Computed values

We ran a mean-field microkinetic model on RPBE//rev-vdW-DF2 (worse than guessing on published processes) on the CpIr(COD)/NH3/H2 thermal ALD process for Ir on Ir(111) (doses: 10 Pa for 2 s then 100 Pa for 10 s then 100 Pa for 10 s, with 5 s purges, cod: 1,5-cyclooctadiene) (remark: this model missed its lab check; the model has no sink for the precursor's carbon, so any that stays limits growth; no growth of Ir; that may be false, as this functional puts deposition too far uphill) and found that its net per-cycle Ir growth at 100 °C is 0.00 atoms/nm², its net per-cycle Ir growth at 200 °C is 0.00 atoms/nm², its net per-cycle Ir growth at 300 °C is 0.00 atoms/nm² and its net per-cycle Ir growth at 400 °C is 0.00 atoms/nm². We ran rev-vdW-DF2//r²SCAN+rVV10 on the reaction NH2* + BuSH → SBu* + NH3 (BuSH = butanethiol) on α-cristobalite SiO2(101) surface with 4.9 NH2 groups per nm² (1.63 nm² cell) (remark: not checked against measurements; the slab has a lower form; the surface is metastable, as it has a lower form) and found that its E(separated products) − E(separated reactants) is 0.04 eV. We ran transition-state theory on r²SCAN+rVV10 on the reaction [C6H6N]* + HfI4 → I* + [C6H6N]HfI3 at a full inhibitor layer of aniline (bound by aniline + OH* → C6H6N* + H2O; 4.2 per nm²), less one molecule per cell, on amorphous HfO2 with 6.7 OH per 100 Å² of surface (1.19 nm² cell, gas at 10 Pa) (remark: not checked against measurements; from a constrained structure, not a true saddle; in the adsorbed product the ligand only bridges to the surface; one patch of a glass that a learned potential made; the constraint may raise the top; with estimated vibrations) and found that its log10 of the site-normalised net rate (s⁻¹) at 150 °C, parallel reactions not considered is -3.8, its log10 of the site-normalised net rate (s⁻¹) at 250 °C, parallel reactions not considered is -3.5 and its log10 of the site-normalised net rate (s⁻¹) at 350 °C, parallel reactions not considered is -3.2. When Mo on Ta's site in amorphous Ni50Ta50 (mean over sites) is calculated with DFT (r2SCAN) (remark: not checked against measurements; a learned potential made the glass; only 2 sites gave a value), the formation energy of the substitutional atom, bulk Mo and Ta references is 0.09 eV. We ran CCSD(T)//ωB97X-D3(BJ) on the dissociation of gaseous TiF into Ti and F atoms (remark: not checked against measurements; a ground state's spin is unsure) and found that its BDE(0 K) is 5.70 eV. When the Pt self-interstitial in diplatinum silicide (space group I4/mmm, tetragonal) is calculated with PBEsol + transition-state theory with r²SCAN vibrations (remark: the same calculation in r2SCAN missed its lab check on diffusion in compounds), the log10 of the defect diffusivity in the basal plane in cm²/s at 300 °C is -10.1. When wurtzite Al0.67Sc0.33N alloyed with La at 16.7% of the cation sites ((0001) film at -3% biaxial strain, one quasi-random Al24Sc16La8N48 cell) is calculated with r²SCAN+rVV10, the crystallographic density is 4.286 g cm⁻³, the effective polar-mode frequency perpendicular to the c-axis is 463 cm-1 and the effective polar phonon frequency along the c axis is 425 cm-1. When O_i in amorphous InGaZnO4 generated with a cooling rate of 3 K/ps (charge 0, as a peroxide ion, with O bonded to Ga at 1.92 Å, In at 2.22 Å, and O bonded to Ga at 1.94 Å, In at 2.14 Å) is calculated with DFT (r2SCAN) (remark: a learned potential made the glass), the O–O bond length is 1.449 Å, the highest harmonic vibrational frequency of the defect atoms (host fixed) is 956 cm-1 and the mean QTAIM charge of those O atoms is -0.70 e. When Si-site W in titanium disilicide (space group Fddd, orthorhombic) (with a the shortest axis and c the longest) is calculated with RPBE + defect scattering theory (remark: not checked against measurements), the average residual resistivity per at.% over crystal directions, dilute limit is 27.7 μΩ cm per at.%. We ran DFT (PBEsol) on an atom of aluminum replacing scandium at the coincidence interface joining the (111) face of Al3Sc to the (0001) face of ruthenium (one antisite atom per 0.87 nm², matched at 3:13 surface cells, rotated by 16.1°, Ru strained by 2.7% and 2.7%) (remark: the same calculation in r2SCAN missed its lab check; an idealized interface, with no sites tried inside the Ru; the conductor would break within itself first) and found that its Rice–Wang work-of-separation change per antisite atom with the antisite on the Ru fracture surface, negative if embrittling is 0.73 eV. We ran LDA on r²SCAN+rVV10 geometries on a free-standing (100)-oriented anatase TiO2 film (I41/amd, 8 cation layers thick) (2×1 cell, with 2 × (O replaced by 2 F) on each face per 72 Å² cell) (remark: not checked against measurements; these methods wrongly put other TiO2 phases below rutile) and found that its energy relative to the bulk rutile (P42/mnm) phase and free HF and H2O at 0 K is 5.7 meV per cation and its bulk energy of the corresponding polymorph with respect to rutile (P42/mnm) is -35.8 meV per cation. We ran non-spin-polarized r²SCAN+rVV10//rev-vdW-DF2 in VASP on the reaction CH3C(CH2)CHC(CH3)CH2O* + O* → CH3C(CH)CHC(CH3)CH2O* + OH* on Ru(10-11) (remark: the same calculation in rev-vdW-DF2 missed its lab check; these minima needn't be the lowest) and found that its forward activation energy from the local minimum immediately preceding the transition state is 1.463 eV and its activation energy for the back reaction from the local minimum just after the saddle point is 1.050 eV.